formula; system; functional; result
Ce-substituted Pca2₁ ZrO2, 6.25% of cation sites; (111) film, +2% biaxial strain, one Zr30Ce2O64 SQS; r2SCAN+rVV10; "effective coordination number of cerium 6.6; average length of bonds to Ce 2.275 Å; effective coordination number of zirconium 6.6; average length of bonds to Zr 2.156 Å; effective coordination number of oxygen 3.3; average length of bonds to O 2.162 Å"
Ce-substituted Pca2₁ Hf0.5Zr0.5O2, 6.25% of cation sites; lattice-matched to the polar phase's (111) plane under -3% biaxial strain, own minimum-energy orientation, cation disorder from a single Hf15Zr15Ce2O64 SQS; r2SCAN+rVV10; "effective coordination number of cerium 6.7; average length of bonds to Ce 2.245 Å; effective coordination number of hafnium 6.7; average length of bonds to Hf 2.112 Å; effective coordination number of zirconium 6.8; average length of bonds to Zr 2.125 Å"
tetragonal (P42/nmc) HfO2 with Ce on 6.25% of the cation sites, with the dopants filling adjacent cation planes in turn, normal to the polar phase's b axis; stress-free, Hf30Ce2O64 cell; r2SCAN+rVV10; "effective coordination number of cerium 7.7; average length of bonds to Ce 2.289 Å; effective coordination number of hafnium 6.6; average length of bonds to Hf 2.141 Å; effective coordination number of oxygen 3.3; average length of bonds to O 2.150 Å"